First-principles data

## Ag3Zn3In (I4mm)
the RPA on the rivals' mixture (on r2SCAN's orbitals) results
E_RPA(compound) − E_RPA(competing phases): 27 meV/atom

## tetragonal ordered SnSb₀.₅As₁.₅ (I4/mmm, #139)
r2SCAN+rVV10 results
bulk modulus B_0: 76 GPa

## Os8Al4Ge3Si6 (Cc), (101) surface
DFT (r2SCAN) results
remark: may be polar
γ_surf: 2.27 J/m2

## trigonal CeThON₂ (P3m1, #156)
DFT (r2SCAN) results
bulk modulus B_0: 137 GPa

## TlPbZrTaO6 (R3m)
DFT (r2SCAN) results
magnetization M: 0.00 Bohr magnetons per atom

## tetragonal Mg₃InGaSn₃Sb₈ (P-4, #81)
DFT (r2SCAN) results
magnetization M: 0.00 Bohr magnetons per atom

## monoclinic SrSc₃Te₆ (C2/m, #12), spin-orbit: if heavy
the Boltzmann equation for a metal (on r2SCAN's electron-phonon coupling, with PBEsol's spin-orbit correction) results
resistivity due to phonon scattering at 300 K, calculated with the r2SCAN functional and any correction for spin-orbit interaction: 55.11 μΩ·cm
electrical resistivity due to phonon scattering at 300 K in the direction of highest conductivity (r²SCAN plus any spin-orbit coupling correction): 37.12 μΩ·cm
r2SCAN electrical resistivity anisotropy ratio (max/min, including any SOC correction): 21.00
r2SCAN electron mean free path at 300 K, including any spin-orbit correction: 11.8 nm
τ_Drude (300 K, r2SCAN, SOC-corrected where applicable): 21.4 fs
ρ(300 K) for 8 nm × 8 nm wire (r2SCAN, SOC-corrected where applicable): 68.1 μΩ·cm

## monoclinic ZnAlSiAsTe₃ (Cm, #8)
hybrid DFT (HSE06) results
magnetization M: 0.00 Bohr magnetons per atom

## rhombohedral CaTiTa₃V₂Co₂Ru₄Sb₇ (R3m, #160), temperature: 300
DFT (r2SCAN) results
lattice thermal conductivity along the c axis at 300 K (BTE, r2SCAN): 2.78 W/m·K

## AlB2-type DyGa₂
DFT (r2SCAN) results
remark: 4f moments left out
magnetization M: 0.00 Bohr magnetons per atom

## tetragonal ordered Hg₀.₇₅Zn₀.₂₅S (I-42m, #121), temperature: 600, bands: hse06, carriers: electrons, doping: 19
strained cells' levels (r2SCAN, without spin-orbit coupling) results
electron deformation potential: 4.9 eV

## AlV3O6F2 (Pmmn)
r2SCAN+U results
calculated bandgap: 0.83 eV

## BeTiGeO5 (Pnma)
DFT (r2SCAN) results
heat of formation: -2.50 eV/atom

## LuMgGaO4 (R3m), (10-17) surface
DFT (r2SCAN) results
remark: may be polar
γ_surf: 1.65 J/m2

## MgPd2Tl (Fm-3m)
DFT (r2SCAN) results
modulus of rigidity: 23 GPa
E-modulus: 65 GPa

## trigonal InGeTe₃ (P-31m, #162)
phonons at Γ and the response to a field (r2SCAN+rVV10) results
AMSET input static dielectric constant ε_0: 18.2
ħω_po: 16 meV

## monoclinic Sc₃SeS₃ (Cm, #8)
DFT (r2SCAN) results
root-mean-square Fermi speed ⟨v_F²⟩^(1/2): 5.03 10⁵ m/s
plasma frequency for light polarized along a: 2.59 eV
b-axis plasma energy ħω_p: 3.67 eV
c-axis plasma energy ħω_p: 2.86 eV

## triclinic ordered K₀.₅Na₀.₅SbSe₂ (P-1, #2)
r2SCAN+rVV10 results
bulk modulus B_0: 21 GPa

## orthorhombic HfTi₂N₂ (Immm, #71)
DFT (r2SCAN) results
volume: 12.3 Å³ per atom

## Ca2Y3Zn2N5 (I4/mmm)
DFT (r2SCAN) results
heat of formation: -1.27 eV/atom

## Ti2NbRe (F-43m)
DFT (r2SCAN) results
heat of formation: -0.24 eV/atom

## Sc21Zr6N26 (R-3m)
DFT (r2SCAN) results
lowest plasma energy ħω_p over all polarisations: 3.67 eV
plasma frequency anisotropy ω_p,mid/ω_p,max along the principal axes: 0.92
solar absorption efficiency of a flat surface: 54 %
visible light transmission (VLT) at 200 nm film thickness: 12 %
plasmonic quality factor −ε_1/ε_2 at 555 nm: 0.00
optical reflectivity at a wavelength of 555 nm: 10 %

## tetragonal ScTiGaAl₅ (P4/mmm, #123)
DFT (r2SCAN) results
heat of formation: -0.45 eV/atom

## monoclinic PaGe (C2/m, #12)
DFT (r2SCAN) results
heat of formation: -0.46 eV/atom

## rhombohedral K₂Pt₃SnS₆ (R-3m, #166), (0001) surface
r2SCAN+rVV10 results
IP: 3.35 eV

## monoclinic HgGeS (P2₁/m, #11), temperature: 600, bands: hse06, doping: 20
r2SCAN's bands fitted to HSE06's (with spin-orbit coupling) results
HSE06+SOC band gap of the bands used (negative for band overlap): 0.06 eV

## triclinic Cu₂CdP₈ (P1, #1)
r2SCAN+rVV10 results
volumetric mass density: 4.02 g/cm3
energy above the convex hull of competing phases: 24 meV/atom
cohesive energy per atom: 3.59 eV/atom

## calcite-type lutetium borate
Slack's formula on r2SCAN's elastic constants results
κ_L (Slack, 300 K): 7.0 W/m·K

## monoclinic ordered In₀.₁₂₅Ga₀.₈₇₅N (Cm, #8)
DFT (r2SCAN) results
modulus of rigidity: 102 GPa
E-modulus: 260 GPa

## cubic Sc₃SnB (Pm-3m, #221), (110) surface
DFT-PBEsol results
γ_surf: 1.70 J/m2

## orthorhombic Pd₄BH₂ (Cmmm, #65)
DFT (r2SCAN) results
volume: 10.8 Å³ per atom

## tetragonal ordered CsTa₀.₄Nb₀.₆O₂F₂ (I4/m, #87)
DFT (r2SCAN) results
heat of formation: -3.17 eV/atom